DFT results

tetragonal VZn (space group P4/nmm), (001) facet by r²SCAN → WF 4.30 eV